Computed values

[r2SCAN] CuNb2P (P2_1/m): CIELAB lightness = 77, CIELAB a* = 1, b* value = 1, colour coordinate C* (CIELAB) = 2